Simulation summary

formula & space group & case & method & lattice constant a [Å] & lattice constant c [Å] & density [g/cm³] & mean distance to the nearest neighbour [Å] & shortest distance from Al to its first shell of neighbours [Å] & longest distance from Al to its first shell of neighbours [Å] \\
\hline
tetragonal Al$_{5}$As$_{3}$P$_{2}$ & #119 & biaxially strained by -1% in the (110) plane & DFT-r2SCAN & 3.959 & 27.68 & 3.228 & 2.410 & 2.382 & 2.438 \\